| formula | symmetry | case | theory | result |
|---|---|---|---|---|
| La₂Ag₃InAl₄ | P4̄m2 | neutral vacancy on the Ag sublattice (5-fold site), simulation box of 30 atoms | TM | density of states N(E) averaged over approximately E_F ± 0.4 eV 0.509 states/eV per atom |
| MgSc₂Zn | P4/mmm | neutral O at an interstitial site, simulation box of 32 atoms | DFT (r2SCAN) | density of states N(E) averaged over approximately E_F ± 0.4 eV 0.789 states/eV per atom |
| LiReO₃ | R3c | neutral vacancy on the Re sublattice, simulation box of 40 atoms | HISS | density of states N(E) averaged over approximately E_F ± 0.4 eV 0.223 states/eV per atom |
| Sn₂Si₅C₄Ge₃ | Cm | P-on-Ge substitution (next to 4 Si), 11.1% P doping | optB88-vdW | density of states N(E) averaged over approximately E_F ± 0.4 eV 0.167 states/eV per atom |
| W₂MoVSe₈ | Pmm2 | - | DFT (r2SCAN) | density of states N(E) averaged over approximately E_F ± 0.4 eV 0.337 states/eV per atom |
| SrZn₁₁ | I4₁/amd | Cd-on-Zn substitution (site 1 of 3), on 1 of 22 sublattice sites | hybrid DFT (HSE06) | density of states N(E) averaged over approximately E_F ± 0.4 eV 0.175 states/eV per atom |
| AlB2-type magnesium diboride | P6/mmm | S-on-B substitution, on 1 of 48 sublattice sites | HISS | density of states N(E) averaged over approximately E_F ± 0.4 eV 0.139 states/eV per atom |
| Fe₃Pb₂Ge | P6̄m2 | - | DFT (PBEsol) | density of states N(E) averaged over approximately E_F ± 0.4 eV 0.874 states/eV per atom; spin polarization near E_F -25.53 %; highest spin moment of any atom 2.058 μB; mixing enthalpy with respect to P6/mmm FeGe and P6/mmm FePb 33.57 meV per atom |
| BaCa₂Mg | P4/mmm | - | WC | density of states N(E) averaged over approximately E_F ± 0.4 eV 1.165 states/eV per atom |
| YGaAl₂ | P4/mmm | - | HSEsol | density of states N(E) averaged over approximately E_F ± 0.4 eV 0.286 states/eV per atom |
| Sc₃ZrGe₂C₂ | P3m1 | Mg-on-Sc substitution (site 1 of 3), on 1 of 12 sublattice sites | DFT (r2SCAN) | density of states N(E) averaged over approximately E_F ± 0.4 eV 0.277 states/eV per atom |
| AgIn5 | I4/mcm | Cd substituting for In (9-fold site), 1 in 20 | DFT (PBEsol) | density of states N(E) averaged over approximately E_F ± 0.4 eV 0.358 states/eV per atom |
| Ga₄NP₂Sb | Pmm2 | neutral vacancy on the Ga sublattice (next to 4 P), simulation box of 32 atoms | DFT (r2SCAN) | density of states N(E) averaged over approximately E_F ± 0.4 eV 0.164 states/eV per atom |
| MgIr4Zn2Ga | P4/mmm | neutral Ga-on-Zn antisite (site 2 of 2), 32-atom cell | DFT (PBEsol) | density of states N(E) averaged over approximately E_F ± 0.4 eV 0.515 states/eV per atom |
| Ba₂PdCuN | P4/mmm | - | r²SCAN+SOC | density of states N(E) averaged over approximately E_F ± 0.4 eV 0.255 states/eV per atom |
| ZrPt₃Al₂ | P6₃/mmc | Si-on-Al substitution, on 1 of 12 sublattice sites | DFT (r2SCAN) | density of states N(E) averaged over approximately E_F ± 0.4 eV 0.382 states/eV per atom |
| La₃Ni₄Ga₂ | C2/m | Cd-on-Ga substitution, on 1 of 6 sublattice sites | hybrid DFT (HSE06) | density of states N(E) averaged over approximately E_F ± 0.4 eV 0.577 states/eV per atom |
| Ti2MoC2N | Imm2 | - | DFT (PBEsol) | density of states N(E) averaged over approximately E_F ± 0.4 eV 0.378 states/eV per atom |
| Ca₃Au₈Si₃ | P1̄ | Cu-on-Au substitution (site 4 of 4), on 1 of 16 sublattice sites | WC | density of states N(E) averaged over approximately E_F ± 0.4 eV 0.359 states/eV per atom |
| HfZrTa₄ | F4̄3m | neutral vacancy on the Ta sublattice, simulation box of 24 atoms | DFT (PBEsol) | density of states N(E) averaged over approximately E_F ± 0.4 eV 1.295 states/eV per atom |
| Ba3Ir4Ge16 | Fmmm | neutral Ge vacancy (site 1 of 4), 46-atom cell | r²SCAN+D3(BJ) | density of states N(E) averaged over approximately E_F ± 0.4 eV 0.388 states/eV per atom |
| platinum sesquisulfide | C2/m | - | GFN1-xTB (tight binding) | density of states N(E) averaged over approximately E_F ± 0.4 eV 0.276 states/eV per atom |
| Sc4CN | C2/m | neutral B interstitial, 36-atom cell | DFT (LDA) | density of states N(E) averaged over approximately E_F ± 0.4 eV 0.726 states/eV per atom |
| ω-titanium | - | Li at a substitutional site (14-fold site), 11.1% Li doping | hybrid DFT (HSE06) | density of states N(E) averaged over approximately E_F ± 0.4 eV 0.746 states/eV per atom |